Computed values

formula, space group, method, result
monoclinic AlGa₃GeO₈, "Cm, No. 8", HSE06, computed smallest valence-to-conduction band gap at the same k-point 4.633 eV
tetragonal NSc₂Sn₂Y₂, "I4/mmm, No. 139", PET-OMat-S (machine-learned potential), lowest optical phonon frequency at Γ (imaginary shown as negative) 83.47 cm⁻¹
orthorhombic Al₃GaN₃P, "Amm2, No. 38", r2SCAN, ΔEf -0.93 eV/atom
Sr2ScSbO6, C2/m, GAM, ΔEf -2.40 eV/atom